First-principles data

initially bare CoSi2(111), ending in a Si-Co-Si trilayer, after adsorbing 12.8 H per nm² (in-plane supercell area: 1.10 nm2) was studied in r²SCAN+rVV10, where its mean Bader charge (added H bonded to 1 Co and 1 Si) equals -0.47 e, its mean H-Co bond length (added H bonded to 1 Co and 1 Si) equals 1.596 Å and its mean H-Si bond length (added H bonded to 1 Co and 1 Si) equals 1.698 Å.